PBE+D3(BJ) predicts that a neutral Br vacancy in BeBr2 [Ibam] (30-atom cell) has a total spin magnetic moment of the cell of 1 Bohr magnetons and a maximum local spin moment of 0.144 Bohr magnetons.